Simulation summary

Crystal	Symmetry	Case	Method	Remark	Result
Zr2BTe	P63/mmc	neutral B-site vacancy (V_B), 32-site supercell	MS-PBEl	-	density of states within about 0.4 eV of the Fermi level 0.424 states/eV per atom
V3B2	P4/mbm	Cu substituting for vanadium (Cu_V) (6-fold site), x_Cu = 16.7%	DFT (LDA)	-	density of states within about 0.4 eV of the Fermi level 0.646 states/eV per atom
Au5Ba2Ge3	P-4m2	neutral Ba-site vacancy (V_Ba), 30-site supercell	DFT-PBEsol	-	density of states within about 0.4 eV of the Fermi level 0.361 states/eV per atom
Al8Cr4La	C2/m	Cd substituting for Al (Cd_Al) (14-fold site), 1/16 substitution	DFT (LDA)	doubtful	density of states within about 0.4 eV of the Fermi level 0.836 states/eV per atom; spin polarisation near the Fermi level -0.40 %; net spin moment of the cell 0.437 μB; largest spin moment on one atom 0.906 μB
GaRuZrSc	P4mm	neutral Ru-site vacancy (V_Ru), 32-site supercell	DFT-r2SCAN	-	density of states within about 0.4 eV of the Fermi level 0.380 states/eV per atom
NbW3S7Se	P3m1	neutral W vacancy (site 1 of 3), 36-atom cell	r2SCAN+D3(BJ)	-	density of states within about 0.4 eV of the Fermi level 0.347 states/eV per atom
Ti2Sc2N3	P-1	O substituting for N (O_N) (next to 4 Sc and 2 Ti), 1/15 substitution	HSE12	-	density of states within about 0.4 eV of the Fermi level 0.256 states/eV per atom
Pd3V	Pm-3m	-	HSEsol	-	density of states within about 0.4 eV of the Fermi level 0.479 states/eV per atom; spin polarisation near the Fermi level 19.85 %; largest spin moment on one atom 2.075 μB